Zn₂SSe (space group #156) by DFT (r2SCAN) => cell volume per atom 21 Å^3/atom
SnSi₅C₆ (space group #8), -1% biaxial strain parallel to (001) by DFT (PBE) => harmonic average of the effective mass of holes over crystal directions 0.493 m_0, ΔE vs. the undeformed cell 3.612 meV per atom, mean in-plane normal stress in the tension-positive convention -5.244 GPa
Hf₄TiCN₄ (space group #160) by DFT (PBEsol) => ΔHf -1.8 eV per atom
LiZr₂NiIn (space group #65), +0.5% biaxial strain parallel to (001) by DFT (PBE) => a-axis length 10.18 Å, b-axis lattice constant 10.48 Å, c-axis length 3.486 Å, mass per unit volume 6.482 g/cm^3, average nearest-neighbor distance 2.641 Å, shortest Zr–neighbor distance in the first coordination shell 2.549 Å
BaSrZrTiO₆ (space group #129) by HSEsol (remark: doubtful: it includes the strain energy of another functional's geometry) => total-energy difference E − E(ordered F4̄3m) -4.161 meV per atom
GdIr₂Cd₂Al₈ (space group #63) by PBE+U => cell volume per atom 17 Å^3/atom
CdHg5Te6 (space group C2) by GLLB-SC => harmonic average of the effective mass of holes over crystal directions 0.859 m_0
HfZr₄CN₄ (space group #44), shear strain of +2.25% between the [100] and [001] directions by DFT-LDA => density of states N(E) averaged over approximately EF ± 0.2 eV 0.305 states/eV per atom
InAl₇N₈ (space group #156) by DFT (PBE) => electron effective mass 0.48 m_0
Ga₄NPSb₂ (space group #160) by PET-OMat-S (machine-learned potential) (remark: without LO-TO splitting) => ω_max(Γ) 559 1/cm
ZnSnSi₂O₇ (space group #5) by DFT (PBEsol) => harmonic average of the effective mass of holes over crystal directions 1.885 m_0, Voigt–Reuss–Hill shear modulus 38.20 GPa, polycrystalline Young's modulus (Hill) 106.3 GPa
MnP-type NiSi (space group Pnma) by DFT (PBEsol) => ΔHf -0.6 eV per atom [measured: formation enthalpy -83.9 kJ/mol (298 K)]
CdZnO2 (space group Cm), P1 order with 54% unlike pairs by DFT (PBEsol) => ΔHf -1.2 eV per atom
Ca₃HfTi₂O₉ (space group #164) by DFT (PBEsol) => ΔHf -3.3 eV per atom
AlGa₃O₆ (space group #8) by DFT-LDA => cell volume per atom 10 Å^3/atom
CrFeCo6Si8 (space group R3) by SevenNet-l3i5 (machine-learned potential) => cell volume per atom 11 Å^3/atom